Calculated properties

compound; system; functional; remark; standard half-cell reduction potential versus SHE [V]
aqueous half-reaction [WO2Cl(OH)(H2O)2] + e⁻ ⇌ [WOCl(OH)3(H2O)]⁻; -; LC-ωPBE-D3(BJ)/SMD//B3LYP-D4 with no outer waters and a literature proton hydration energy; "the same calculation in ωB97M-V/SMD missed its lab check; the method's mean absolute error on like measurements is 0.44 V"; -0.33
aqueous reduction half-cell reaction [GeF(OH)3(H2O)] + 2 e⁻ ⇌ [GeOF(OH)]²⁻ + 2 H2O; -; ωB97M-V/SMD//B3LYP-D4 with no outer waters and a literature proton hydration energy; "this method missed its lab check; the method's mean absolute error on like measurements is 0.49 V"; -1.03
the aqueous half-reaction [SbF4(OH)2]⁻ + 2 H⁺ + 2 e⁻ ⇌ [SbF4(H2O)]⁻ + H2O; -; ωB97M-V/C-PCM//B3LYP-D4 with no outer waters; the same calculation in ωB97M-V/SMD missed its lab check; 0.46
reduction half-reaction [WOCl2(OH)(H2O)2] + H⁺ + e⁻ ⇌ [WCl2(OH)2(H2O)2] in aqueous solution; -; ωB97M-V/SMD//B3LYP-D4 with no outer waters; "this method missed its lab check; the method's mean absolute error on like measurements is 0.49 V"; -0.46
aqueous half-reaction [Cu(NH2OH)3(H2O)3]²⁺ + e⁻ ⇌ [Cu(NH2OH)3]⁺ + 3 H2O; ligand, in any protonation state: hydroxylamine; PBE0-D3(BJ)/SMD//B3LYP-D4 with 12 explicit outer waters; "the method's mean absolute error on like measurements is 0.19 V; a species may have a lower form"; 0.10
the aqueous half-reaction [TiCl3(OH)(H2O)2] + e⁻ ⇌ [TiCl3(OH)(H2O)2]⁻; -; ωB97M-V/C-PCM//B3LYP-D4 with no outer waters and a literature proton hydration energy; the same calculation in ωB97M-V/SMD missed its lab check; 0.58
the aqueous half-reaction [VOF(H2O)4]⁺ + e⁻ ⇌ [VF(OH)2(H2O)3]; -; PBE0-D3(BJ)/SMD//B3LYP-D4 with no outer waters and a literature proton hydration energy; "the same calculation in ωB97M-V/SMD missed its lab check; the method's mean absolute error on like measurements is 0.38 V"; 0.12
reduction half-reaction [TiF2(OH)2(H2O)2] + H⁺ + e⁻ ⇌ [TiF2(OH)(H2O)3] in aqueous solution; -; ωB97M-V/SMD//B3LYP-D4 with 12 explicit outer waters; the method's mean absolute error on like measurements is 0.19 V; 0.04
the aqueous half-reaction [SnCl2(H2O)4]²⁺ + 2 e⁻ ⇌ [SnCl2(H2O)] + 3 H2O; -; ωB97M-V/SMD//B3LYP-D4 with 12 explicit outer waters plus a DLPNO-CCSD(T) correction found without them; the method's mean absolute error on like measurements is 0.08 V; 0.16
aqueous half-reaction [Ce(NO3)(H2O)8]³⁺ + e⁻ ⇌ [Ce(NO3)(H2O)7]²⁺ + H2O; ligand, in any protonation state: nitrate; PBE0-D3(BJ)/SMD//B3LYP-D4 with 12 explicit outer waters; the method's mean absolute error on like measurements is 0.19 V; 2.49
aqueous half-reaction [VOF2(H2O)3] + e⁻ ⇌ [VF2(OH)2(H2O)2]⁻; -; LC-ωPBE-D3(BJ)/SMD//B3LYP-D4 with no outer waters and a literature proton hydration energy; "the same calculation in ωB97M-V/SMD missed its lab check; the method's mean absolute error on like measurements is 0.44 V"; -0.21
aqueous reduction [CrF3(H2O)3] + e⁻ → [CrF3(H2O)2]⁻ + H2O; -; r2SCAN-D4/SMD//B3LYP-D4 with no outer waters and a literature proton hydration energy; "the same calculation in ωB97M-V/SMD missed its lab check; the method's mean absolute error on like measurements is 0.26 V; a structure keeps a stray imaginary mode"; -1.29
[Cu(C4H4O5)(H2O)5]/[Cu(C4H4O5)(H2O)2]⁻ + 3 H2O couple in water; ligand, in any protonation state: L-malate; PBE0-D3(BJ)/SMD//B3LYP-D4 with 12 explicit outer waters; the method's mean absolute error on like measurements is 0.19 V; 0.09
aqueous half-reaction [WOF(OH)2(H2O)2] + e⁻ ⇌ [WF(OH)4(H2O)]⁻; -; ωB97M-V/SMD//B3LYP-D4 with 12 explicit outer waters; the method's mean absolute error on like measurements is 0.19 V; -1.20
one-electron reduction of [TiF3(H2O)3]⁺ to [TiF3(H2O)3] in aqueous solution; -; r2SCAN-D4/SMD//B3LYP-D4 with no outer waters and a literature proton hydration energy; "the same calculation in ωB97M-V/SMD missed its lab check; the method's mean absolute error on like measurements is 0.26 V"; -0.44
aqueous [WOF(OH)3]⁻ + H2O + H⁺ + e⁻ → [WF(OH)4(H2O)]⁻; -; LC-ωPBE-D3(BJ)/SMD//B3LYP-D4 with no outer waters; "the same calculation in ωB97M-V/SMD missed its lab check; the method's mean absolute error on like measurements is 0.44 V"; -1.16